HSE06 on r2SCAN+rVV10 geometries gives a freestanding HfO2 membrane with (112) faces and 6 cation layers, derived from the tetragonal P42/nmc polymorph (indexed on a 3.6 × 3.6 × 5.2 Å cell, bare, held to its symmetry) (remark: not checked against measurements; keeps its phase only while its symmetry is held) a surface energy σ (mean of both faces) of 1.69 J m-2, an energy with respect to the bulk monoclinic (P21/c) phase of 792.8 meV per cation and a magnitude of the vacuum potential step across the slab of 0.00 eV.

r2SCAN on r2SCAN+rVV10 geometries gives a free-standing (110) film of 8 cation layers cut from monoclinic (P21/c) ZrO2 (bare) (remark: not checked against measurements) a surface energy σ (mean of both faces) of 1.49 J m-2, an energy with respect to the bulk monoclinic (P21/c) phase of 448.6 meV per cation and a magnitude of the vacuum potential step across the slab of 0.00 eV.